Calculated properties

DD-PBE0 on HSE06 geometries gives Ti_In–N_O in bixbyite diindium trioxide (charge +1, spin 1/2, on the In site with 6 O at a mean 2.19 Å, about C1 symmetry, nucleus: In with 5 O at 2.18 to 2.21 Å and 1 N at 2.28 Å, 2.28 Å from the atom with the most spin) (remark: this charge is never the stable one; the isotropic part lacks core polarization) a ¹¹⁵In isotropic hyperfine constant of -120 MHz and a b(¹¹⁵In) (A∥ = a + 2b) of 2.06 MHz.
PBEsol on HSE06 geometries predicts that V_Zn–W_In in monoclinic InGaZnO4 (indium gallium zinc oxide) in P2/m, No. 10 (Ga and Zn ordered in rows, charge 0, spin 1/2, on the In site with 6 O at a mean 2.19 Å, about C1 symmetry, nucleus: In with 6 O at 2.16 to 2.21 Å, 3.48 Å from the atom with the most spin) (remark: sensitive to the k-mesh; rough, as it's sensitive to the k-mesh; the isotropic part lacks core polarization) has a ¹¹⁵In isotropic hyperfine constant of 149 MHz and a b(¹¹⁵In) (A∥ = a + 2b) of 2.07 MHz.
DD-PBE0 on HSE06 geometries gives Mn on In's site in zinc-blende InP in F-43m (charge -1, spin 5/2, about Td symmetry, nucleus: In with 4 P at 2.55 to 2.56 Å, 8.35 Å from the atom with the most spin, mean of 12 alike) (remark: the isotropic part lacks core polarization) a ¹¹⁵In isotropic hyperfine constant of 2.33 MHz and a b(¹¹⁵In) (A∥ = a + 2b) of 0.10 MHz.